Simulation summary

| compound | space group | case | method | remark | highest-frequency Γ mode without LO–TO splitting [cm^-1] | experiment |
|---|---|---|---|---|---|---|
| ordered Ge₀.₆₂₅Si₀.₃₇₅ | Cm | (010) biaxial strain, ε = +2% | GFN1-xTB (tight binding) | without LO-TO splitting | 318 | - |
| Ni₂AgZn | Fm3̄m | under an applied pressure of 16 GPa | optB88-vdW | without LO-TO splitting | 264 | - |
| Ba₃Mg₂As₄ | C2/m | under an applied pressure of 3 GPa | DFT-PBEsol | without LO-TO splitting | 285 | - |
| MgCdZn2O4 | Pmm2 | - | DFT-r2SCAN | without LO-TO splitting | 563 | - |
| rhombohedral BiFeO3 | R3c | -1% biaxial strain in the (10-10) plane | DFT-PBEsol | without LO-TO splitting | 567 | unstrained BiFeO3 (R3c): highest zone-centre phonon = 598.84 cm⁻¹ (E mode, highest Raman-active mode) |
| WPt₃Zn₂ | P4/mmm | - | PET-OMat-S (machine-learned potential) | without LO-TO splitting | 197 | - |
| Ca₂MgSbAs | Cmc2₁ | - | DFT-PBEsol | without LO-TO splitting | 293 | - |
| Sr2ZrTiO6 | C2/m | +1.6% biaxial strain in the (001) plane, other dimensions held | DFT-r2SCAN | without LO-TO splitting | 786 | - |
| Be₆S₅O | P31m | - | r²SCAN+D3(BJ) | without LO-TO splitting | 686 | - |
| Ba₃Lu₄O₉ | R3 | -0.75% [11̄00] uniaxial strain | DFT-r2SCAN | without LO-TO splitting | 687 | - |
| BaRh₃B₂ | P6/mmm | (0001) biaxial strain, ε = -1% | DFT-r2SCAN | without LO-TO splitting | 547 | - |
| La₂Te₂S | R3̄m | - | rVV10 | without LO-TO splitting | 199 | - |
| KNaCdSn | F4̄3m | - | PET-MAD-S 1.6 (machine-learned potential) | without LO-TO splitting | 161 | - |
| In₂GaP₂As | P3m1 | - | DFT-r2SCAN | without LO-TO splitting | 337 | - |
| ordered InTe₀.₅S₀.₅ | Pmn2₁ | - | DFT-r2SCAN | without LO-TO splitting | 306 | - |
| CsTlCu₂Br₃Cl | P1 | (001) biaxial strain, ε = +1.2% | DFT-r2SCAN | without LO-TO splitting | 354 | - |
| CdZn₃Se₃Te | P3m1 | +1.5% [112̄0] uniaxial strain | DFT-r2SCAN | without LO-TO splitting | 225 | - |
| NbIrCo | P6₃/mmc | +3.6% [112̄0] uniaxial strain, lateral dimensions fixed | DFT-PBEsol | without LO-TO splitting | 238 | - |
| L12 VPd₃ | - | (111) biaxial strain, ε = +2.4% | DFT-PBEsol | not the ground state; without LO-TO splitting | 218 | - |
| CaIn₂P₂ | R3̄m | - | PET-OMAD-S (machine-learned potential) | without LO-TO splitting | 277 | - |
| IrCu₂Al | F4̄3m | - | MACE-MPA-0 (machine-learned potential) | without LO-TO splitting | 285 | - |
| RbSiH₂ | C2 | +2% biaxial strain in (100), no Poisson relaxation | DFT-PBEsol | without LO-TO splitting | 1870 | - |
| HfGa₂Al₃ | P4̄m2 | - | DFT-PBEsol | without LO-TO splitting | 311 | - |
| ordered AlP₀.₅As₀.₅ | R3̄m | - | GFN1-xTB (tight binding) | without LO-TO splitting | 277 | - |